{"compound": "Pd7Pt2", "space_group": "P-31m", "method": "r²SCAN", "Dsw [meV Å²]": 557, "exchange stiffness constant Aex [pJ/m]": 6.0}